DD-r²SCAN + one-dimensional multiphonon theory with HSE06 coupling run on cubic yttria, v_Y defect, on the Y site with 6 O neighbours at a mean 2.28 Å, net spin 3 μB at charge +2 and 2 μB at charge +1 (remark: the spin is unsure; the host also self-traps holes; from an extrapolated curve; such values missed their lab check badly, and real capture can be far faster) finished: direct MPE hole capture cross section at 300 K (initial charge +1) = 1.5e-18 cm²
HISS + one-dimensional multiphonon theory with HSE06 coupling run on alpha-Al2O3 (R-3c), interstitial N, net spin 1 μB at charge 0 and 0 μB at charge -1, in a metastable form at charge -1 (remark: from an extrapolated curve; other routes probably dominate; such values missed their lab check badly, and real capture can be far faster) finished: direct MPE hole capture cross section at 300 K (initial charge -1) = 4.2e-23 cm²
DD-r²SCAN + one-dimensional multiphonon theory with HSE06 coupling run on ordered Hf0.5Zr0.5O2 (Pc, monoclinic), nearest-neighbor v_O–v_O pair, on the O site with 2 Hf + 1 Zr neighbours at a mean 2.11 Å and the O site with 2 Hf + 2 Zr neighbours at a mean 2.19 Å, net spin 1 μB at charge -1 and 0 μB at charge -2, in a metastable form at charge -1 (remark: one charge is never the lowest (negative U); such values missed their lab check badly, and real capture can be far faster) finished: direct NMP electron capture cross section, 300 K, charge state -1 = 3.8e-16 cm²
HSE06 + one-dimensional multiphonon theory run on wurtzite gallium nitride (P6_3mc, hexagonal), nearest-neighbor v_N–Zn_Ga pair, net spin 1 μB at charge +1 and 0 μB at charge 0 (remark: one charge is never the lowest (negative U); such values missed their lab check badly, and real capture can be far faster) finished: direct MPE hole capture cross section at 300 K (initial charge 0) = 1.3e-15 cm², direct MPE hole capture cross section at 150 K (initial charge 0) = 2.2e-15 cm², direct MPE hole capture cross section at 450 K (initial charge 0) = 9.2e-16 cm², nonradiative hole capture coefficient at 300 K, direct multiphonon emission, for a centre initially in charge state 0 = 1.3e-08 cm³/s, apparent activation energy Eσ for hole capture at charge 0, from the cross-section near 300 K = -0.02 eV
DD-r²SCAN + one-dimensional multiphonon theory with HSE06 coupling run on tetragonal rutile tin dioxide, N_O defect, net spin 1 μB at charge 0 and 0 μB at charge -1 (remark: other routes probably dominate; depends on where the coupling is taken; such values missed their lab check badly, and real capture can be far faster) finished: direct NMP electron capture cross section, 300 K, charge state 0 = 2.3e-19 cm²
r²SCAN + one-dimensional multiphonon theory with HSE06 coupling run on B3 aluminum arsenide, v_As defect, net spin 1 μB at charge 0 and 0 μB at charge -1 (remark: one charge is never the lowest (negative U); from an extrapolated curve; other routes probably dominate; such values missed their lab check badly, and real capture can be far faster) finished: direct NMP electron capture cross section, 300 K, charge state 0 = 1.2e-19 cm², direct MPE hole capture cross section at 300 K (initial charge -1) = 5.9e-18 cm²
HSE06 + one-dimensional multiphonon theory run on β-gallium(III) oxide, nearest-neighbor v_O–S_O pair, on the O site with 3 Ga neighbours at a mean 1.91 Å and the O site with 3 Ga neighbours at a mean 1.87 Å, net spin 1 μB at charge +1 and 0 μB at charge 0, in a metastable form at charge +1 (remark: one charge is never the lowest (negative U); the host also self-traps holes; depends on where the coupling is taken; such values missed their lab check badly, and real capture can be far faster) finished: direct MPE hole capture cross section at 300 K (initial charge 0) = 4.5e-17 cm², direct MPE hole capture cross section at 150 K (initial charge 0) = 2.4e-17 cm², direct MPE hole capture cross section at 450 K (initial charge 0) = 9.6e-17 cm², nonradiative hole capture coefficient at 300 K, direct multiphonon emission, for a centre initially in charge state 0 = 2.7e-10 cm³/s, apparent activation energy Eσ for hole capture at charge 0, from the cross-section near 300 K = 0.04 eV
DD-r²SCAN + one-dimensional multiphonon theory with HSE06 coupling run on 4H-silicon carbide, nearest-neighbor H_i–Cl_C pair, on the hexagonal site of C, net spin 1 μB at charge +1 and 0 μB at charge 0, in a metastable form at charge +1 (remark: near or past the s-wave limit, so it only shows fast capture; depends on where the coupling is taken; such values missed their lab check badly, and real capture can be far faster) finished: direct NMP electron capture cross section, 300 K, charge state +1 = 4.3e-14 cm²
DD-r²SCAN + one-dimensional multiphonon theory with HSE06 coupling run on B4 zinc oxide, Bi_Zn defect, net spin 1 μB at charge +2 and 0 μB at charge +1 (remark: from an extrapolated curve; other routes probably dominate; such values missed their lab check badly, and real capture can be far faster) finished: direct NMP electron capture cross section, 300 K, charge state +2 = 6.4e-22 cm²
HSE06 + one-dimensional multiphonon theory run on ZB gallium arsenide, nearest-neighbor H_i–O_As pair, net spin 1 μB at charge +1 and 0 μB at charge 0, in a metastable form at charge 0 (remark: one charge is never the lowest (negative U); it has rearranged away from the named sites; one vibration describes it poorly; from an extrapolated curve; such values missed their lab check badly, and real capture can be far faster) finished: direct MPE hole capture cross section at 300 K (initial charge 0) = 3.7e-16 cm², direct MPE hole capture cross section at 150 K (initial charge 0) = 2e-17 cm², direct MPE hole capture cross section at 450 K (initial charge 0) = 8.4e-16 cm², nonradiative hole capture coefficient at 300 K, direct multiphonon emission, for a centre initially in charge state 0 = 5.6e-09 cm³/s, apparent activation energy Eσ for hole capture at charge 0, from the cross-section near 300 K = 0.07 eV
DD-r²SCAN + one-dimensional multiphonon theory with HSE06 coupling run on zinc-blende gallium antimonide (F-43m, cubic), v_Sb defect, net spin 0 μB at charge +1 and 1 μB at charge 0 (remark: one charge is never the lowest (negative U); the carrier changes its orbital on the way; one vibration describes it poorly; from an extrapolated curve; other routes probably dominate; such values missed their lab check badly, and real capture can be far faster) finished: direct NMP electron capture cross section, 300 K, charge state +1 = 4.9e-15 cm²
HISS + one-dimensional multiphonon theory with HSE06 coupling run on antiferrodistortive STO, v_Ti defect, net spin 1 μB at charge -1 and 0 μB at charge -2, in a metastable form at charge -1 (remark: one charge is never the lowest (negative U); depends on the cell's size; may include a distortion of the host itself; such values missed their lab check badly, and real capture can be far faster) finished: direct NMP electron capture cross section, 300 K, charge state -1 = 3.7e-19 cm²
HISS + one-dimensional multiphonon theory with HSE06 coupling run on bixbyite In2O3 (Ia-3), Au on In's site, on the In site with 6 O neighbours at a mean 2.18 Å, net spin 0 μB at charge +2 and 1 μB at charge +1 (remark: one charge is never the lowest (negative U); the carrier changes its orbital on the way; the host also self-traps holes; other routes probably dominate; the repulsion is overstated; such values missed their lab check badly, and real capture can be far faster) finished: direct MPE hole capture cross section at 300 K (initial charge +1) = 8.9e-22 cm²
HSE06 + one-dimensional multiphonon theory run on monoclinic hafnia (P2_1/c, monoclinic), nearest-neighbor In_Hf–F_O pair, on the O site with 3 Hf neighbours at a mean 2.08 Å, net spin 1 μB at charge +1 and 0 μB at charge 0 (remark: the host also self-traps holes; from an extrapolated curve; such values missed their lab check badly, and real capture can be far faster) finished: direct MPE hole capture cross section at 300 K (initial charge 0) = 6.2e-16 cm², direct MPE hole capture cross section at 150 K (initial charge 0) = 9.9e-17 cm², direct MPE hole capture cross section at 450 K (initial charge 0) = 1.5e-15 cm², nonradiative hole capture coefficient at 300 K, direct multiphonon emission, for a centre initially in charge state 0 = 4.1e-09 cm³/s, apparent activation energy Eσ for hole capture at charge 0, from the cross-section near 300 K = 0.06 eV
HISS + one-dimensional multiphonon theory with HSE06 coupling run on monoclinic zirconium dioxide, Se_O defect, on the O site with 4 Zr neighbours at a mean 2.21 Å, net spin 1 μB at charge +5 and 0 μB at charge +4 (remark: it has rearranged away from the named sites; one charge is never the lowest (negative U); an unsure charge correction; the host also self-traps holes; the repulsion is overstated; such values missed their lab check badly, and real capture can be far faster) finished: direct MPE hole capture cross section at 300 K (initial charge +4) = 3e-23 cm²
HISS + one-dimensional multiphonon theory with HSE06 coupling run on quartz (silica) (P3_221, trigonal), nearest-neighbor H_i–Ge_Si pair, net spin 1 μB at charge 0 and 0 μB at charge -1 (remark: it has rearranged away from the named sites; one charge is never the lowest (negative U); such values missed their lab check badly, and real capture can be far faster) finished: direct NMP electron capture cross section, 300 K, charge state 0 = 9.9e-20 cm²
DD-r²SCAN + one-dimensional multiphonon theory with HSE06 coupling run on cubic scandia, N_O defect, net spin 0 μB at charge +1 and 1 μB at charge 0 (remark: a lower electronic state was found; the carrier changes its orbital on the way; one vibration describes it poorly; near or past the s-wave limit, so it only shows fast capture; such values missed their lab check badly, and real capture can be far faster) finished: direct MPE hole capture cross section at 300 K (initial charge 0) = 3.2e-14 cm²
HISS + one-dimensional multiphonon theory with HSE06 coupling run on diamond cubic silicon (Fd-3m, cubic), nearest-neighbor Ga_Si–Au_Si pair, net spin 2 μB at charge 0 and 1 μB at charge -1 (remark: the spin is unsure; from an extrapolated curve; other routes probably dominate; such values missed their lab check badly, and real capture can be far faster) finished: direct NMP electron capture cross section, 300 K, charge state 0 = 9.9e-21 cm², direct MPE hole capture cross section at 300 K (initial charge -1) = 3.1e-23 cm²
HISS + one-dimensional multiphonon theory with HSE06 coupling run on rutile TiO2 (P42/mnm), Mn on Ti's site, net spin 4 μB at charge -1 and 5 μB at charge -2 (remark: depends on the cell's size; such values missed their lab check badly, and real capture can be far faster) finished: direct NMP electron capture cross section, 300 K, charge state -1 = 1e-15 cm²
HSE06 + one-dimensional multiphonon theory run on hafnium silicate (I4_1/amd, tetragonal), Zn_Hf defect, net spin 1 μB at charge -1 and 0 μB at charge -2 (remark: one charge is never the lowest (negative U); the carrier changes its orbital on the way; from an extrapolated curve; other routes probably dominate; such values missed their lab check badly, and real capture can be far faster) finished: direct MPE hole capture cross section at 300 K (initial charge -2) = 3.9e-15 cm², direct MPE hole capture cross section at 150 K (initial charge -2) = 7.8e-15 cm², direct MPE hole capture cross section at 450 K (initial charge -2) = 2.5e-15 cm², nonradiative hole capture coefficient at 300 K, direct multiphonon emission, for a centre initially in charge state -2 = 2.4e-08 cm³/s, apparent activation energy Eσ for hole capture at charge -2, from the cross-section near 300 K = -0.03 eV
HISS + one-dimensional multiphonon theory with HSE06 coupling run on ZrSiO4 (I41/amd), interstitial H, net spin 1 μB at charge 0 and 0 μB at charge -1, in a metastable form at charge 0 (remark: one charge is never the lowest (negative U); one vibration describes it poorly; such values missed their lab check badly, and real capture can be far faster) finished: direct NMP electron capture cross section, 300 K, charge state 0 = 3.7e-15 cm²
HSE06 + one-dimensional multiphonon theory run on β-silicon nitride (P6_3/m, hexagonal), nearest-neighbor H_i–Ge_Si pair, net spin 0 μB at charge +1 and 1 μB at charge 0 (remark: it has rearranged away from the named sites; one charge is never the lowest (negative U); one vibration describes it poorly; from an extrapolated curve; other routes probably dominate; such values missed their lab check badly, and real capture can be far faster) finished: direct NMP electron capture cross section, 300 K, charge state +1 = 5e-23 cm², direct NMP electron capture cross section, 450 K, charge state +1 = 9.9e-20 cm², direct multiphonon electron capture coefficient at 300 K for the defect in charge state +1 = 6.9e-16 cm³/s, apparent activation energy for thermally activated electron capture, from σn(T) near 300 K, capture at charge +1 = 0.59 eV
HISS + one-dimensional multiphonon theory with HSE06 coupling run on diamond-cubic germanium (Fd-3m, cubic), nearest-neighbor C_Ge–Bi_Ge pair, net spin 1 μB at charge 0 and 0 μB at charge -1 (remark: from an extrapolated curve; other routes probably dominate; such values missed their lab check badly, and real capture can be far faster) finished: direct MPE hole capture cross section at 300 K (initial charge -1) = 2e-23 cm²
DD-r²SCAN + one-dimensional multiphonon theory with HSE06 coupling run on hexagonal lanthana (P-3m1, trigonal), Sn_La defect, net spin 0 μB at charge +1 and 1 μB at charge 0, in a metastable form at charge 0 (remark: one charge is never the lowest (negative U); the carrier changes its orbital on the way; one vibration describes it poorly; from an extrapolated curve; other routes probably dominate; such values missed their lab check badly, and real capture can be far faster) finished: direct NMP electron capture cross section, 300 K, charge state +1 = 1.7e-15 cm²
r²SCAN + one-dimensional multiphonon theory with HSE06 coupling run on periclase (magnesium oxide), Au_Mg defect, net spin 2 μB at charge +1 and 1 μB at charge 0 (remark: the spin is unsure; the carrier changes its orbital on the way; other routes probably dominate; such values missed their lab check badly, and real capture can be far faster) finished: direct MPE hole capture cross section at 300 K (initial charge 0) = 1.3e-21 cm²
DD-r²SCAN + one-dimensional multiphonon theory with HSE06 coupling run on wurtzite aluminum nitride, nearest-neighbor v_N–Si_Al pair, net spin 0 μB at charge -2 and 1 μB at charge -3 (remark: one charge is never the lowest (negative U); one vibration describes it poorly; such values missed their lab check badly, and real capture can be far faster) finished: direct NMP electron capture cross section, 300 K, charge state -2 = 1.3e-19 cm²
HISS + one-dimensional multiphonon theory with HSE06 coupling run on zinc-blende ZnS (F-43m), S on Zn's site, net spin 0 μB at charge 0 and 1 μB at charge -1 (remark: a lower electronic state was found; the carrier changes its orbital on the way; from an extrapolated curve; such values missed their lab check badly, and real capture can be far faster) finished: direct NMP electron capture cross section, 300 K, charge state 0 = 1.8e-15 cm²
r²SCAN + one-dimensional multiphonon theory with HSE06 coupling run on α-quartz germania, v_O defect, net spin 0 μB at charge +2 and 1 μB at charge +1 (remark: one charge is never the lowest (negative U); one vibration describes it poorly; from an extrapolated curve; other routes probably dominate; such values missed their lab check badly, and real capture can be far faster) finished: direct NMP electron capture cross section, 300 K, charge state +2 = 8e-19 cm²